When the band of the antisymmetric Si-N stretch of NH2 bonded to two Si (mixed with the bend of NH bonded to two Si; 2 modes per cell) at the reacting site after the step N-MoF5* + N2H4 → N-MoF4(NHNH2)* + HF (earlier: MoF6 binds at N-H and loses F as HF; one surface proton had also moved) on β-Si<sub>3</sub>N<sub>4</sub>(0001) with surface densities of 6.0 nm⁻² for NH<sub>2</sub> and 6.0 nm⁻² for NH (computational cell 1.5 nm² in area) is calculated with rev-vdW-DF2 (remark: such values missed their lab check in r2SCAN+rVV10; the product may have lower forms; less sure, as it couples to atoms that were held), the ω<sub>harm</sub> (intensity-weighted mean) is 726 cm^-1.
When the band of the umbrella of CH3 bonded to Mo (one mode per cell) at the reacting site after the step O-MoCl4* + AlMe3 → O-MoMeCl3* + AlMe2Cl (earlier: MoCl5 binds at O-H and loses Cl as HCl) on α-cristobalite SiO2(101) with 4.9 single silanols per nm² (1.6 nm² cell) is calculated with r²SCAN+rVV10 (remark: such values missed their lab check in r2SCAN+rVV10; the product may have lower forms), the harmonic frequency ω is 1182 cm^-1 and the harmonic wavenumber with deuterium substituted for hydrogen is 915 cm^-1.
We ran HSE06 at r²SCAN's lattice on the nitrogen–silicon complex (N<sub>P</sub>–Si<sub>Ga</sub>) in Ga1 P1 (charge -1, Cs symmetry, local vibrational mode: the 2nd highest of 8) and found that its harmonic frequency calculated in the 64-atom host supercell with one k-point is 591 cm^-1.
We ran PBEsol on the band of the In-O stretch of O bonded to In and Mo (mixed with the Mo-Cl stretch of Cl bonded to Mo; one mode per cell) at the reacting site after the step O-H* + MoO2Cl2 → O-MoO2Cl* + HCl on bixbyite In<sub>2</sub>O<sub>3</sub>(111) hydroxylated to 3.4 bridging OH groups per nm² (computational cell 1.8 nm² in area) (remark: such values missed their lab check in r2SCAN+rVV10; noisy force constants; the product may have lower forms) and found that its harmonic frequency ω is 332 cm^-1.
When the band of the in-plane vibration of H bonded to three Ru (the lower in wavenumber of 2 such; one mode per cell) at the reacting site after the step SiHMe3 → SiMe3* + H* on clean Ru(0001) (computational cell 1.0 nm² in area) is calculated with rev-vdW-DF2 (remark: such values missed their lab check in r2SCAN+rVV10; the product may have lower forms), the harmonic frequency ω is 781 cm^-1.
We ran r²SCAN on the boron–nitrogen complex (B<sub>Ga</sub>–N<sub>i</sub>) in Ga1 N1 (charge +2, Cs symmetry, local vibrational mode: the 6th highest of 11, mostly of atoms other than the defect's N and B, in a phonon gap) (remark: its lab check passed, but had no case like this) and found that its harmonic frequency ω is 520 cm^-1.
When the band of the symmetric N-C stretch of CH2 bonded to C and N (mixed with the C-C stretch of CH3 bonded to C; rock of CH3 bonded to C; the higher in wavenumber of 2 such; one mode per cell) at the reacting site after the step Si-H* + Hf(NEt2)4 → Si-Hf(NEt2)3* + HNEt2 on (2×1)-reconstructed Si(100) surface with each dimer atom capped by a single H (computational cell 1.2 nm² in area) is calculated with rev-vdW-DF2 (remark: the product may have lower forms), the harmonic frequency ω is 862 cm^-1.
When B on Ge's site next to Sb on Si's site in zinc-blende SiGe (F-43m) (an ordered alloy, charge 0, C3v symmetry, local vibrational mode: the 2nd highest of 3) is calculated with r²SCAN, the harmonic frequency ω is 525 cm^-1, the harmonic frequency calculated in the 64-atom host supercell with one k-point is 499 cm^-1 and the ω<sub>harm</sub> (defect B: ¹¹B → ¹⁰B) is 545 cm^-1.
When C on As's site next to Ga on As's site in zinc-blende GaAs (F-43m) (charge +1, Cs symmetry, local vibrational mode: the 2nd highest of 3) is calculated with PBEsol at r²SCAN's lattice (remark: the structure may be metastable in r2SCAN; the ground state's spin is unsure), the harmonic frequency calculated in the 64-atom host supercell with one k-point is 566 cm^-1.
When the band of the bend of OH bonded to Ga and In (mixed with the Hf-O stretch of OH bonded to Hf and In; the lower in wavenumber of 2 such; one mode per cell) at the reacting site before the step O-H* + O-HfCl3* → (O)2HfCl2* + HCl (earlier: HfCl4 binds at O-H and loses Cl as HCl) on amorphous InGaZnO4 with 6.9 OH per nm² (1.2 nm² cell) is calculated with PBEsol (remark: such values missed their lab check in r2SCAN+rVV10; one small patch, and a learned potential made the glass), the harmonic frequency ω is 574 cm^-1.
When the band of the C-H stretch of CH2 bonded to two Mo and N (the higher in wavenumber of 2 such; one mode per cell) at the reacting site after the step NMe2* → MeN=CH2* + H* (earlier: NMe2 is adsorbed alone) on bare Mo(110) (1.1 nm² cell) is calculated with PBEsol (remark: such values missed their lab check in r2SCAN+rVV10; the product may have lower forms), the harmonic frequency ω is 2916 cm^-1.
We ran HSE06 at r²SCAN's lattice on the hydrogen–hydrogen complex (H<sub>i</sub>–H<sub>i</sub>) in ordered Hf<sub>0.5</sub>Zr<sub>0.5</sub>O<sub>2</sub> (Pc, #7) (polar orthorhombic phase, Hf and Zr in alternate (001) planes, charge -2, C1 symmetry, local vibrational mode: the 3rd highest of 6) and found that its harmonic frequency calculated in the 96-atom host supercell with one k-point is 1379 cm^-1.
We ran r²SCAN on C on Al's site next to F on O's site in alpha-Al2O3 (R-3c) (charge +3, C1 symmetry, local vibrational mode: the 3rd highest of 3, mostly of atoms other than the defect's C and F) (remark: its lab check passed, but had no case like this) and found that its harmonic frequency ω is 1045 cm^-1.
We ran r²SCAN+rVV10 on a gain peak (mostly the C-H stretch of CH3 bonded to N; the higher in wavenumber of 2 such) in the infrared difference spectrum (after less before, reacting groups only, field normal to the surface, 20 cm-1 line width) of the step O-H* + Hf(NMe2)4 → O-Hf(NMe2)3* + HNMe2 on AlN(10-10) with OH and H coadsorbed one per site on all first-layer Al and N atoms respectively (computational cell 0.9 nm² in area) (remark: noisy force constants; the product may have lower forms) and found that its harmonic frequency ω is 3067 cm^-1.
We ran r²SCAN+rVV10 on the band of the Hf-O stretch of O bonded to Hf and three Mg (mixed with the Mg-O stretch of O bonded to Hf and three Mg; one mode per cell) at the reacting site after the step O-H* + Hf(NMe2)4 → O-Hf(NMe2)3* + HNMe2 on MgO(111) surface carrying 13.1 bridging OH groups per nm² (computational cell 0.9 nm² in area) (remark: such values missed their lab check in r2SCAN+rVV10; the product may have lower forms) and found that its harmonic frequency ω is 675 cm^-1 and its harmonic wavenumber with deuterium substituted for hydrogen is 674 cm^-1.
When the band of the bend of CH bonded to two C and Ru (the 2nd highest in wavenumber of 6 such; one mode per cell) at the reacting site after the step RuCp2 → Ru(C5H5)* + C5H5* on clean W(110) (computational cell 1.1 nm² in area) is calculated with r²SCAN+rVV10 (remark: such values missed their lab check in r2SCAN+rVV10; the product may have lower forms), the harmonic frequency ω is 1277 cm^-1 and the harmonic wavenumber with deuterium substituted for hydrogen is 1002 cm^-1.
We ran rev-vdW-DF2 on the band of the Hf-O stretch of O bonded to Hf and Zn (one mode per cell) at the reacting site after the step O-H* + HfCl4 → O-HfCl3* + HCl on hydroxylated (0001)-oriented wurtzite ZnO surface with 5.6 × 10¹⁴ bridging OH/cm² (computational cell 1.1 nm² in area) (remark: such values missed their lab check in r2SCAN+rVV10; the slab has an unscreened polarization field; the product may have lower forms) and found that its harmonic frequency ω is 784 cm^-1.
We ran r²SCAN on the phosphorus–tin complex (P<sub>Ge</sub>–Sn<sub>Ge</sub>) in Ge (at the measured lattice, charge +1, C3v symmetry, local vibrational mode: the 2nd highest of 2) and found that its harmonic frequency ω is 340 cm^-1 and its harmonic frequency calculated in the 64-atom host supercell with one k-point is 342 cm^-1.